Calculated properties

amorphous Al39Hf34Ti27 oxide by DFT (r2SCAN) (remark: a learned potential made the glass) -> static dielectric constant 17.264
amorphous B64Zn36 oxide by DFT (r2SCAN) (remark: a learned potential made the glass) -> static dielectric constant 6.866
amorphous ZnO-In2O3-Ga2O3-Al2O3 (molar ratio 61.1:20.8:10.4:7.6) by DFT (r2SCAN) (remark: a learned potential made the glass) -> static dielectric constant 14.082
amorphous In2O3-SnO2-SiO2 (molar ratio 58.7:31.7:9.5) by DFT (r2SCAN) (remark: a learned potential made the glass) -> static dielectric constant 16.801